Simulation summary

Q: What does PBEsol give for Na2MgSnTe4 (space group P2/m)?
A: The lowest optical phonon at the zone centre (negative if imaginary) is 34.45 cm⁻¹.

Task: estimate the r2SCAN result for inverse Heusler Fe2CoSi (space group F-43m) (+1.5% biaxial strain in the (001) plane, other dimensions held).
Answer: mean distance to the nearest neighbour 2.434 Å, shortest distance from Fe to its first shell of neighbours 2.434 Å and longest distance from Fe to its first shell of neighbours 2.434 Å

Q: What does r2SCAN give for Ba2SrSi6 (space group R-3)?
A: The bulk modulus is 56 GPa.

Q: What does optB88-vdW give for AlBAs2 (space group P-4m2)?
A: The calculated smallest direct gap is 0.799 eV.